Crystal & Symmetry & Method & Result \\
\hline
AcSe$_{2}$Tl & R-3m & r²SCAN+rVV10 shifted to the HSE06 gap & calculated excess of the optical onset over the energy gap 0.54 eV; photon energy at which the direct absorption coefficient reaches 10 μm⁻¹ 3.63 eV; absorption coefficient at 589 nm from direct transitions 0.00 per μm; ideal solar cell efficiency for a 0.5 μm thick absorber with direct absorption only 7.4 % \\
HoPt$_{3}$ & Pm-3m & r²SCAN & elastic stiffness constant C$_{11}$ 275 GPa; elastic stiffness constant C$_{12}$ 153 GPa; elastic stiffness constant C$_{44}$ 96.5 GPa \\